crystal	case	theory	remark	result
amorphous HfO2 with 6.7 OH/nm²	reaction Hf(NO3)4 → Hf(NO3)3* + NO3* at a full inhibitor layer of aniline (bound by aniline + OH* → C6H6N* + H2O; 4.2 per nm²), less one molecule per cell,, lateral cell area: 1.19 nm²	optB88-vdW//r2SCAN+rVV10	not checked against measurements; from a constrained structure, not a true saddle; one patch of a glass that a learned potential made	transition-state level, with the zero of energy at the separated reactants -0.40 eV; activation barrier from the adsorbed state 0.59 eV; change in transition-state energy on inhibition, inhibited minus uninhibited, most favourable site on each surface 1.70 eV
bare W(110) slab	reaction W-[C4H11Si]* + HfCl4 → W-HfCl3* + [C4H11Si]Cl at a full inhibitor layer of butylsilane (bound by SiH3(nBu) → SiC4H11* + ½ H2; 4.7 per nm²), lateral cell area 1.48 nm², under 10 Pa of gas	transition-state theory on r2SCAN+rVV10	not checked against measurements; from a constrained structure, not a true saddle; with estimated vibrations	log10(A / s⁻¹) for the reaction from the adsorbed state at 250 °C 11.3; log10(k/s⁻¹) from the adsorbed state at 250 °C -18.3
bare Cu(111) slab	tricarbonyl(trimethylenemethane)ruthenium adsorbed on a full inhibitor layer of (dimethylamino)dimethyl(octyl)silane (bound by SiMe2(nOct)(NMe2) → SiC12H28N* + ½ H2; 1.3 per nm²), less one molecule per cell,, lateral cell area: 1.48 nm²	transition-state theory on r2SCAN+rVV10	not checked against measurements; with estimated vibrations	k_B T² d ln k_des/dT for molecular desorption at 250 °C 1.25 eV; log10 of the frequency factor for molecular desorption in s⁻¹ at 250 °C 18.1; log10 of the molecular desorption rate constant in s⁻¹ at 150 °C 3.2; log10 of the molecular desorption rate constant in s⁻¹ at 250 °C 6.0; log10 of the molecular desorption rate constant in s⁻¹ at 350 °C 7.9
bare TiN(100) surface	inhibitor layer of pinacolborane (bound by HBpin → HBpin*), 1.78 nm² periodic slab, molecular surface concentration 0.6 nm⁻²	r2SCAN+rVV10	its electronic state is in doubt	A_vdW/A_surface, with A_vdW the area covered by the molecules' van der Waals spheres 0.22; maximum pinhole diameter 11.0 angstrom; average height of each molecule's highest atom above the surface 5.3 angstrom
amorphous MoO3 with 4.1 OH per nm² (a model of molybdenum's native oxide), carrying the product of O-H* + Ru(EtCp)2 → O-Ru(EtCp)* + EtCpH	reaction Ru(EtCp)* + H2 → RuH* + EtCpH, lateral cell area: 1.46 nm²	HSE06-D3(BJ)//r2SCAN+rVV10	not checked against measurements; from a constrained structure, not a true saddle; one patch of a glass that a learned potential made	transition-state level, with the zero of energy at the separated reactants 0.04 eV
amorphous SiO2 with 4.1 OH/nm²	tricarbonyl(trimethylenemethane)ruthenium adsorbed on a full inhibitor layer of (dimethylamino)dimethyl(octyl)silane (bound by SiMe2(nOct)(NMe2) + H* → SiC10H23* + C2H7N; 2.8 per nm²), less one molecule per cell,, lateral cell area: 1.45 nm²	HSE06-D3(BJ)//r2SCAN+rVV10	not checked against measurements; one patch of a glass that a learned potential made; the reference layer relaxed to a lower form; the slab has a lower form	molecular adsorption energy, E(surface + molecule) − E(surface) − E(molecule) -0.66 eV
Ru(0001) surface covered by a quarter monolayer of oxygen on hcp sites in a (2×2) pattern	MoCl5 adsorbed, lateral cell area: 1.01 nm²	r2SCAN+rVV10	-	closest Mo···O contact, Mo of the molecule to O of the surface 2.06 angstrom; closest Mo···Ru contact, Mo of the molecule to Ru of the surface 2.78 angstrom; closest Cl···Ru contact, Cl of the molecule to Ru of the surface 2.43 angstrom; largest Mo-Cl bond stretch on adsorption 14 %; net charge of the adsorbed molecule by Bader charge analysis -0.64 e
amorphous Si3N4 with 4.3 × 10¹⁴ F/cm² and 4.3 × 10¹⁴ NH/cm²	reaction F* + Hf(NEtMe)4 → NEtMe* + HfF(NEtMe)3 (Hf(NEtMe)4 = tetrakis(ethylmethylamido)hafnium), lateral cell area: 1.16 nm²	rev-vdW-DF2//r2SCAN+rVV10	not checked against measurements; its edge-sharing tetrahedra may be unusually reactive; one patch of a glass that a learned potential made; the slab has a lower form	reaction energy from the separated reactants to the adsorbed products -1.27 eV; reaction energy from the separated reactants to the separated products -0.49 eV; desorption energy of the gaseous by-product 0.78 eV
amorphous WO3 with 4.1 OH/nm² (model of the native oxide on W)	reaction C5H13O3Si* + H2 → C5H14O3Si + H* at a full inhibitor layer of trimethoxy(propyl)silane (bound by Si(nPr)(OMe)3 + H* → SiC5H13O2* + CH4O; 2.0 per nm²), lateral cell area 1.46 nm², under 10 Pa of gas	transition-state theory on ωB97M-V//r2SCAN+rVV10	r2SCAN+rVV10 missed its lab check on layers' densities and losses; one patch of a glass that a learned potential made; the reference surface relaxed to a lower form	log10(k_−1/s⁻¹) for the reverse step at 250 °C 4.8; decadic logarithm of the rate constant for release of the gaseous product from the surface in s⁻¹ at 250 °C 12.5; log10 γ (γ = reaction probability per collision) at 250 °C -24.4
bare Mo(110) slab	reaction InCp → C5H4In* + H* (by C-H scission; InCp = (cyclopentadienyl)indium) at a full inhibitor layer of (dimethylamino)trimethylsilane (bound by SiMe3(NMe2) → SiC5H14N* + ½ H2; 2.0 per nm²), lateral cell area 1.54 nm², under 10 Pa of gas	transition-state theory on optB88-vdW//r2SCAN+rVV10	not checked against measurements; a higher saddle may lie on the way; from a constrained structure, not a true saddle; the inhibitors move aside, over an unknown barrier; the top may be a constrained point on the way into the layer; with estimated vibrations	Arrhenius activation energy at 250 °C, relative to the adsorbed state 0.55 eV; log10(k/s⁻¹) from the adsorbed state at 250 °C 6.7; log10(k_−1/s⁻¹) for the reverse step at 250 °C -2.9; log10 γ (γ = reaction probability per collision) at 250 °C -5.5
(2×1)-reconstructed Si0.5Ge0.5(100) with each dimer atom capped by one H	reaction Ge-H* + MoO2Cl2 → Ge-Cl* + MoHO2Cl, lateral cell area: 1.22 nm²	rev-vdW-DF2//r2SCAN+rVV10	r2SCAN+rVV10 missed its lab check on barriers; one random arrangement of the alloy	activation barrier from the adsorbed state 0.78 eV; transition-state level, with the zero of energy at the separated reactants 0.40 eV
bare Pt(111) slab	reaction Ru(EtCp)(NC4H4) → Ru(EtCp)* + NC4H4* (Ru(EtCp)(NC4H4) = (ethylcyclopentadienyl)(pyrrolyl)ruthenium), lateral cell area: 1.07 nm²	r2SCAN+rVV10	not checked against measurements; its electronic state is in doubt	reaction energy to the adsorbed products relative to the separated reactants (annealed surface) -2.99 eV